{"formula": "amorphous In-Ga-Zn oxide (In:Ga:Zn = 1:4:1)", "case": "O atom (bonded to 1 In, 1 Ga and 2 Zn; 3.86 Å from the defect) at interstitial H (charge -1; as a hydroxyl; nearest metals Zn at 2.4 Å, Ga at 2.5 Å, In at 2.6 Å, Zn at 2.7 Å and Zn at 2.7 Å)", "xc": "DFT-r2SCAN", "remark": "not checked against measurements; a learned potential made the glass; it may ionize in a larger cell; metals trap two of the electrons, and in HSE06 such forms are almost never as stable as charge +1; without the cell's charged background, about 0.2 eV higher per unit of positive charge; with the core hole its sign may differ", "initial-state O 1s binding-energy shift (relative to its element's mean in the defect-free film) [eV]": -0.18, "initial-state O 1s binding-energy shift (relative to the same atom without the defect) [eV]": -0.17}
{"formula": "amorphous 3:2:1 indium-gallium-zinc oxide", "case": "O atom (bonded to 2 In and 2 Ga; 3.39 Å from the defect) at interstitial H (charge -1; as a hydroxyl; nearest metals Zn at 2.4 Å, Ga at 2.4 Å, Ga at 2.5 Å, Ga at 2.7 Å and In at 2.9 Å)", "xc": "DFT-r2SCAN", "remark": "not checked against measurements; a learned potential made the glass; metals trap two of the electrons, and in HSE06 such forms are almost never as stable as charge +1; includes a lasting rearrangement of the glass; without the cell's charged background, about 0.2 eV higher per unit of positive charge; with the core hole its sign may differ", "initial-state O 1s binding-energy shift (relative to its element's mean in the defect-free film) [eV]": -0.17, "initial-state O 1s binding-energy shift (relative to the same atom without the defect) [eV]": -0.02}
{"formula": "amorphous InGaO_x (In/Ga = 3/1)", "case": "O atom (bonded to 3 In and 1 Ga; 2.72 Å from the defect) at an O vacancy holding one H (charge +1; as H on metal; the missing O was bonded to 3 In and 1 Ga; nearest metals Ga at 1.8 Å, In at 2.2 Å, In at 2.3 Å, In at 2.8 Å and Ga at 3.4 Å)", "xc": "DFT-r2SCAN", "remark": "not checked against measurements; a learned potential made the glass; without the cell's charged background, about 0.2 eV higher per unit of positive charge; with the core hole its sign may differ", "initial-state O 1s binding-energy shift (relative to its element's mean in the defect-free film) [eV]": -0.07, "initial-state O 1s binding-energy shift (relative to the same atom without the defect) [eV]": 0.07}
{"formula": "amorphous InZnO_x (In/Zn = 2/1)", "case": "O atom (bonded to 2 In and 2 Zn; 2.70 Å from the defect) at an O vacancy holding two H (charge +2; as one H on metal and a hydroxyl; the missing O was bonded to 4 In; nearest metals In at 1.9 Å, In at 2.0 Å, In at 2.4 Å, In at 2.6 Å and In at 3.3 Å)", "xc": "DFT-r2SCAN", "remark": "not checked against measurements; a learned potential made the glass; includes a lasting rearrangement of the glass; without the cell's charged background, about 0.2 eV higher per unit of positive charge; with the core hole its sign may differ", "initial-state O 1s binding-energy shift (relative to its element's mean in the defect-free film) [eV]": -0.20, "initial-state O 1s binding-energy shift (relative to the same atom without the defect) [eV]": 0.63}
{"formula": "amorphous InGaO_x (In/Ga = 2/1)", "case": "O atom (of a hydroxyl; neighbours In at 2.17 Å (which has 6 O), In at 2.20 Å (6 O), In at 2.44 Å (6 O); H at 1.020 Å; 1.02 Å from the defect) at interstitial H (charge +1; as a hydroxyl; nearest metals In at 2.5 Å, In at 2.6 Å, In at 2.8 Å, Ga at 2.8 Å and In at 3.1 Å)", "xc": "DFT-r2SCAN", "remark": "not checked against measurements; a learned potential made the glass; without the cell's charged background, about 0.2 eV higher per unit of positive charge; with the core hole its sign may differ", "initial-state O 1s binding-energy shift (relative to its element's mean in the defect-free film) [eV]": 0.69, "initial-state O 1s binding-energy shift (relative to the same atom without the defect) [eV]": 1.32}
{"formula": "amorphous InGaO_x (In/Ga = 1/5)", "case": "O atom (bonded to 1 In and 2 Ga; 2.81 Å from the defect) at an O vacancy holding one H (charge -1; as H on metal; the missing O was bonded to 1 In and 2 Ga; nearest metals In at 1.8 Å, Ga at 2.0 Å, Ga at 2.2 Å, Ga at 3.3 Å and Ga at 3.5 Å)", "xc": "DFT-r2SCAN", "remark": "not checked against measurements; a learned potential made the glass; metals trap two of the electrons, and in HSE06 such forms are almost never as stable as charge +1; without the cell's charged background, about 0.2 eV higher per unit of positive charge; with the core hole its sign may differ", "initial-state O 1s binding-energy shift (relative to its element's mean in the defect-free film) [eV]": -0.39, "initial-state O 1s binding-energy shift (relative to the same atom without the defect) [eV]": 0.04}
{"formula": "amorphous Ga-Zn oxide (Ga:Zn = 2:1)", "case": "O atom (bonded to 3 Ga and 1 Zn; to 3 Ga without the defect; 2.14 Å from the defect) at an O vacancy (charge +2; the missing O was bonded to 2 Ga and 1 Zn; nearest metals Ga at 1.9 Å, Ga at 2.2 Å, Zn at 2.5 Å, Ga at 3.4 Å and Ga at 3.5 Å)", "xc": "DFT-r2SCAN", "remark": "not checked against measurements; a learned potential made the glass; without the cell's charged background, about 0.2 eV higher per unit of positive charge; with the core hole its sign may differ", "initial-state O 1s binding-energy shift (relative to its element's mean in the defect-free film) [eV]": 0.26, "initial-state O 1s binding-energy shift (relative to the same atom without the defect) [eV]": 0.08}
{"formula": "amorphous InZnO_x (In/Zn = 1/5)", "case": "O atom (bonded to 1 In and 3 Zn; 2.91 Å from the defect) at an O vacancy with one H 2.7 Å away (charge -1; as H on metal; the missing O was bonded to 4 Zn; the metals nearest to the vacant site are Zn at 1.6 Å, Zn at 1.7 Å, Zn at 1.7 Å, Zn at 2.8 Å and Zn at 3.1 Å)", "xc": "DFT-r2SCAN", "remark": "not checked against measurements; a learned potential made the glass; metals trap two of the electrons, and in HSE06 such forms are almost never as stable as charge +1; without the cell's charged background, about 0.2 eV higher per unit of positive charge; with the core hole its sign may differ", "initial-state O 1s binding-energy shift (relative to its element's mean in the defect-free film) [eV]": 0.03, "initial-state O 1s binding-energy shift (relative to the same atom without the defect) [eV]": 0.13}
{"formula": "amorphous InZnO_x (In/Zn = 1/2)", "case": "O atom (bonded to 1 In and 2 Zn; 1.42 Å from the defect) at interstitial H (charge +1; as a hydroxyl; nearest metals Zn at 2.4 Å, Zn at 2.4 Å, Zn at 2.5 Å, Zn at 2.6 Å and In at 2.6 Å)", "xc": "DFT-r2SCAN", "remark": "not checked against measurements; a learned potential made the glass; without the cell's charged background, about 0.2 eV higher per unit of positive charge; with the core hole its sign may differ", "initial-state O 1s binding-energy shift (relative to its element's mean in the defect-free film) [eV]": 0.49, "initial-state O 1s binding-energy shift (relative to the same atom without the defect) [eV]": 0.51}
{"formula": "amorphous GaZnO_x (Ga/Zn = 5/1)", "case": "O atom (bonded to 3 Ga; 3.38 Å from the defect) at an O vacancy holding two H (charge +2; as one H on metal and a hydroxyl; the missing O was bonded to 3 Ga; nearest metals Ga at 1.9 Å, Ga at 2.0 Å, Ga at 2.1 Å, Zn at 3.0 Å and Ga at 3.1 Å)", "xc": "DFT-r2SCAN", "remark": "not checked against measurements; a learned potential made the glass; without the cell's charged background, about 0.2 eV higher per unit of positive charge; with the core hole its sign may differ", "initial-state O 1s binding-energy shift (relative to its element's mean in the defect-free film) [eV]": 0.30, "initial-state O 1s binding-energy shift (relative to the same atom without the defect) [eV]": 0.30}
{"formula": "amorphous InZnO_x (In/Zn = 5/1)", "case": "O atom (bonded to 3 In; 2.57 Å from the defect) at an O vacancy holding one H (charge -1; as H on metal; the missing O was bonded to 4 In; nearest metals In at 2.0 Å, In at 2.2 Å, In at 2.3 Å, In at 2.4 Å and Zn at 3.3 Å)", "xc": "DFT-r2SCAN", "remark": "not checked against measurements; a learned potential made the glass; it may ionize in a larger cell; metals trap two of the electrons, and in HSE06 such forms are almost never as stable as charge +1; without the cell's charged background, about 0.2 eV higher per unit of positive charge; with the core hole its sign may differ", "initial-state O 1s binding-energy shift (relative to its element's mean in the defect-free film) [eV]": -0.06, "initial-state O 1s binding-energy shift (relative to the same atom without the defect) [eV]": 0.10}
{"formula": "amorphous In-Ga-Zn oxide (In:Ga:Zn = 2:1:3)", "case": "O atom (bonded to 3 In and 1 Zn; 3.75 Å from the defect) at an O vacancy (charge +2; the missing O was bonded to 2 In and 2 Zn; nearest metals Zn at 2.1 Å, In at 2.3 Å, In at 2.3 Å, Zn at 2.4 Å and Zn at 3.5 Å)", "xc": "DFT-r2SCAN", "remark": "not checked against measurements; a learned potential made the glass; without the cell's charged background, about 0.2 eV higher per unit of positive charge; with the core hole its sign may differ", "initial-state O 1s binding-energy shift (relative to its element's mean in the defect-free film) [eV]": -0.35, "initial-state O 1s binding-energy shift (relative to the same atom without the defect) [eV]": 0.06}
{"formula": "amorphous Ga2O3", "case": "O atom (bonded to 3 Ga; 3.71 Å from the defect) at an O vacancy (charge 0; the missing O was bonded to 3 Ga; nearest metals Ga at 1.4 Å, Ga at 1.7 Å, Ga at 2.5 Å, Ga at 3.3 Å and Ga at 3.4 Å)", "xc": "DFT-r2SCAN", "remark": "not checked against measurements; a learned potential made the glass; with the core hole its sign may differ", "initial-state O 1s binding-energy shift (relative to its element's mean in the defect-free film) [eV]": 0.32, "initial-state O 1s binding-energy shift (relative to the same atom without the defect) [eV]": 0.06}
{"formula": "amorphous InZnO_x (In/Zn = 1/3)", "case": "O atom (bonded to 1 In and 2 Zn; 3.47 Å from the defect) at an O vacancy holding one H (charge -1; as H on metal; the missing O was bonded to 1 In and 3 Zn; nearest metals Zn at 1.5 Å, Zn at 1.9 Å, In at 2.2 Å, Zn at 2.7 Å and Zn at 2.9 Å)", "xc": "DFT-r2SCAN", "remark": "not checked against measurements; a learned potential made the glass; it may ionize in a larger cell; metals trap two of the electrons, and in HSE06 such forms are almost never as stable as charge +1; without the cell's charged background, about 0.2 eV higher per unit of positive charge; with the core hole its sign may differ", "initial-state O 1s binding-energy shift (relative to its element's mean in the defect-free film) [eV]": -0.69, "initial-state O 1s binding-energy shift (relative to the same atom without the defect) [eV]": 0.04}
{"formula": "amorphous 1:2:1 indium-gallium-zinc oxide", "case": "O atom (bonded to 2 Ga and 2 Zn; 4.00 Å from the defect) at an O vacancy (charge +2; the missing O was bonded to 1 In, 1 Ga and 1 Zn; nearest metals Zn at 2.5 Å, In at 2.8 Å, Ga at 2.9 Å, Ga at 3.2 Å and Zn at 3.3 Å)", "xc": "DFT-r2SCAN", "remark": "not checked against measurements; a learned potential made the glass; without the cell's charged background, about 0.2 eV higher per unit of positive charge; with the core hole its sign may differ", "initial-state O 1s binding-energy shift (relative to its element's mean in the defect-free film) [eV]": 0.22, "initial-state O 1s binding-energy shift (relative to the same atom without the defect) [eV]": -0.06}
{"formula": "amorphous In-Ga-Zn oxide (In:Ga:Zn = 2:3:1)", "case": "O atom (bonded to 1 In, 1 Ga and 1 Zn; 3.39 Å from the defect) at an O vacancy (charge 0; the missing O was bonded to 2 Ga and 1 Zn; nearest metals Ga at 1.5 Å, Zn at 1.8 Å, In at 2.5 Å, Ga at 3.0 Å and Zn at 3.2 Å)", "xc": "DFT-r2SCAN", "remark": "not checked against measurements; a learned potential made the glass; with the core hole its sign may differ", "initial-state O 1s binding-energy shift (relative to its element's mean in the defect-free film) [eV]": -0.22, "initial-state O 1s binding-energy shift (relative to the same atom without the defect) [eV]": -0.11}
{"formula": "amorphous 1:3:6 indium-gallium-zinc oxide", "case": "O atom (bonded to 1 In, 2 Ga and 1 Zn; 2.58 Å from the defect) at an O vacancy (charge 0; the missing O was bonded to 1 Ga and 3 Zn; nearest metals Zn at 1.7 Å, Zn at 1.7 Å, Zn at 1.9 Å, Ga at 2.1 Å and Ga at 3.3 Å)", "xc": "DFT-r2SCAN", "remark": "not checked against measurements; a learned potential made the glass; with the core hole its sign may differ", "initial-state O 1s binding-energy shift (relative to its element's mean in the defect-free film) [eV]": -0.08, "initial-state O 1s binding-energy shift (relative to the same atom without the defect) [eV]": -0.06}
{"formula": "amorphous In-Ga-Zn oxide (In:Ga:Zn = 5:1:6)", "case": "O atom (bonded to 1 In and 3 Zn; 3.21 Å from the defect) at interstitial H (charge -1; as a hydroxyl; nearest metals Zn at 2.6 Å, In at 2.7 Å, Ga at 2.8 Å, Zn at 2.8 Å and In at 2.8 Å)", "xc": "DFT-r2SCAN", "remark": "not checked against measurements; a learned potential made the glass; it may ionize in a larger cell; metals trap two of the electrons, and in HSE06 such forms are almost never as stable as charge +1; without the cell's charged background, about 0.2 eV higher per unit of positive charge; with the core hole its sign may differ", "initial-state O 1s binding-energy shift (relative to its element's mean in the defect-free film) [eV]": -0.12, "initial-state O 1s binding-energy shift (relative to the same atom without the defect) [eV]": -0.03}
{"formula": "amorphous 4:1:1 indium-gallium-zinc oxide", "case": "O atom (bonded to 2 In and 2 Ga; 3.60 Å from the defect) at an O vacancy holding two H (charge +2; as one H on metal and a hydroxyl; the missing O was bonded to 3 In and 1 Zn; nearest metals In at 2.1 Å, In at 2.3 Å, Zn at 2.3 Å, In at 2.6 Å and Ga at 3.3 Å)", "xc": "DFT-r2SCAN", "remark": "not checked against measurements; a learned potential made the glass; without the cell's charged background, about 0.2 eV higher per unit of positive charge; with the core hole its sign may differ", "initial-state O 1s binding-energy shift (relative to its element's mean in the defect-free film) [eV]": -0.07, "initial-state O 1s binding-energy shift (relative to the same atom without the defect) [eV]": 0.09}
{"formula": "amorphous 1:3:2 indium-gallium-zinc oxide", "case": "O atom (bonded to 2 In, 1 Ga and 1 Zn; 2.79 Å from the defect) at an O vacancy holding one H (charge +1; as H on metal; the missing O was bonded to 2 In, 1 Ga and 1 Zn; nearest metals In at 2.0 Å, Zn at 2.1 Å, In at 2.4 Å, Ga at 3.0 Å and Ga at 3.3 Å)", "xc": "DFT-r2SCAN", "remark": "not checked against measurements; a learned potential made the glass; without the cell's charged background, about 0.2 eV higher per unit of positive charge; with the core hole its sign may differ", "initial-state O 1s binding-energy shift (relative to its element's mean in the defect-free film) [eV]": 0.25, "initial-state O 1s binding-energy shift (relative to the same atom without the defect) [eV]": 0.48}
{"formula": "amorphous 5:1:3 indium-gallium-zinc oxide", "case": "O atom (of a hydroxyl; neighbours Zn at 2.06 Å (which has 4 O), Zn at 2.09 Å (4 O), In at 2.27 Å (4 O); H at 0.987 Å; 0.99 Å from the defect) at an O vacancy holding two H (charge +2; as one H on metal and a hydroxyl; the missing O was bonded to 2 In, 1 Ga and 1 Zn; nearest metals In at 2.2 Å, Zn at 2.2 Å, In at 2.3 Å, Ga at 2.3 Å and In at 3.4 Å)", "xc": "DFT-r2SCAN", "remark": "not checked against measurements; a learned potential made the glass; without the cell's charged background, about 0.2 eV higher per unit of positive charge; with the core hole its sign may differ", "initial-state O 1s binding-energy shift (relative to its element's mean in the defect-free film) [eV]": 1.02, "initial-state O 1s binding-energy shift (relative to the same atom without the defect) [eV]": 1.35}
{"formula": "amorphous Ga-Zn oxide (Ga:Zn = 1:5)", "case": "O atom (bonded to 1 Ga and 3 Zn; 3.76 Å from the defect) at interstitial H (charge -1; as a hydroxyl; nearest metals Zn at 2.4 Å, Zn at 2.4 Å, Zn at 2.5 Å, Ga at 2.6 Å and Zn at 2.8 Å)", "xc": "DFT-r2SCAN", "remark": "not checked against measurements; a learned potential made the glass; metals trap two of the electrons, and in HSE06 such forms are almost never as stable as charge +1; without the cell's charged background, about 0.2 eV higher per unit of positive charge; with the core hole its sign may differ", "initial-state O 1s binding-energy shift (relative to its element's mean in the defect-free film) [eV]": 0.33, "initial-state O 1s binding-energy shift (relative to the same atom without the defect) [eV]": -0.19}
{"formula": "amorphous InGaZnO4 with a low mass density of 4.75 g cm⁻³", "case": "O atom (bonded to 2 In, 1 Ga and 1 Zn; 3.08 Å from the defect) at an O vacancy holding one H (charge -1; as H on metal; the missing O was bonded to 3 In; nearest metals In at 1.7 Å, In at 1.7 Å, In at 2.2 Å, Zn at 3.1 Å and Zn at 3.3 Å)", "xc": "DFT-r2SCAN", "remark": "not checked against measurements; a learned potential made the glass; it may ionize in a larger cell; metals trap two of the electrons, and in HSE06 such forms are almost never as stable as charge +1; without the cell's charged background, about 0.2 eV higher per unit of positive charge; with the core hole its sign may differ", "initial-state O 1s binding-energy shift (relative to its element's mean in the defect-free film) [eV]": 0.11, "initial-state O 1s binding-energy shift (relative to the same atom without the defect) [eV]": 0.15}
{"formula": "amorphous GaZnO_x (Ga/Zn = 1/2)", "case": "O vacancy holding one H (charge -1; with two electrons trapped on metals)", "xc": "DFT-r2SCAN", "remark": "not checked against measurements; a learned potential made the glass; without the cell's charged background, about 0.2 eV higher per unit of positive charge; with the core hole its sign may differ; some sites may ionize in a larger cell; some sites include a lasting rearrangement of the glass; most sites are probably less stable than at charge +1", "initial-state O 1s binding-energy shift (averaged over the O within 4 Å of the defect, relative to the same atoms without it, mean over 23 sites) [eV]": -0.11, "initial-state O 1s binding-energy shift (averaged over the O within 4 Å of the defect, relative to the same atoms without it, lowest of 23 sites) [eV]": -0.27, "initial-state O 1s binding-energy shift (averaged over the O within 4 Å of the defect, relative to the same atoms without it, highest of 23 sites) [eV]": 0.12}